We ran PBEsol ΔSCF on r2SCAN+rVV10 geometries on an O atom (in C5H12AlO; bonded to C and Al, and to 2 Ta of the surface) of reacted AlMe2(OiPr) (split into C5H12AlO (on Ta) and H (on Ta)) on bare Ta(110) (coverage 0.81 per nm²) (remark: not checked against measurements; other products may be lower) and found that its core-level O 1s binding-energy shift (relative to O bonded to C and Al in gaseous AlMe2(OiPr), after adding the adsorbate-free surface's work function) is 0.31 eV.